Computed values

Within r2SCAN (VASP, relaxed), B_Si in the film at the a-Ti₀.₃₃Si₀.₆₇/Si interface (sample 4, site 11, neighbors: 5 Ti, 3 Si) is found to have a segregation energy from the bulk of -0.702 eV, a shift of the electron barrier of -0.212 eV and a volume added by the dopant of -0.594 Å³. Within PET-MAD (a learned potential), a (101̄1) grain boundary in ruthenium doped substitutionally with chlorine at the site of small local atomic volume is found to have a segregation energy per defect of -1.05 eV and an excess volume of 1.07 Å. Al_Si in the film at the a-Ti₀.₅₀Si₀.₅₀/Si interface (sample 1, site 7, neighbors: 6 Ti, 2 Si) was studied in r2SCAN (VASP, relaxed), where its segregation energy from the bulk equals -0.936 eV, its shift of the electron barrier equals 0.00248 eV and its volume added by the dopant equals 2.19 Å³. Within DFT (r2SCAN), Ga for Ge in the film (site 10, with 8 Ti as neighbours) at a contact of amorphous Ti0.50(Si,Ge)0.50 on Si0.5Ge0.5, sample 17 is found to have a volume added by the dopant of 0.0589 Å³, an energy left once the dopant is taken out of 0.00072 eV and a volume change left once the dopant is taken out, in size of 0.035 Å³. adsorbed oxygen on a single-layer Co skin on Fe(110) (slab strained by +4%) was studied in r2SCAN (VASP), where its O adsorption energy at 1/4 ML equals -2.87 eV, its O adsorption energy from 1/4 to 1/2 ML equals -2.06 eV, its O adsorption energy from 1/2 to 1 ML equals -1.30 eV, its change in work function at 1/4 ML equals 0.59 eV and its upright O vibration at 1/4 ML equals 434 cm⁻¹. H₃Sn–F bond activation via AlF insertion was studied in CCSD(T) (PySCF, jul-cc-pV(D+d)Z), where its binding energy of the complex equals 53.20 kJ/mol and its reaction energy equals -191.89 kJ/mol. Within PET-MAD (a learned potential), O-covered Ir(111) under a strain of -0.5% is found to have a O adsorption energy at 1/4 ML of -2.73 eV, a O adsorption energy from 1/4 to 1/2 ML of -2.36 eV, a O adsorption energy from 1/2 to 1 ML of -1.07 eV and a upright O vibration at 1/4 ML of 489 cm⁻¹. Within DFT (r2SCAN), the Ge-site Al impurity in the amorphous overlayer of the Ti₀.₅₀(Si,Ge)0.50/Si₀.₅Ge₀.₅ contact (wide sample #3, site #17, neighbors Ti ×5, Ge ×1, Si ×3) is found to have a volume added by the dopant of 0.862 Å³, an energy left once the dopant is taken out of 0.00091 eV and a volume change left once the dopant is taken out, in size of 0.11 Å³.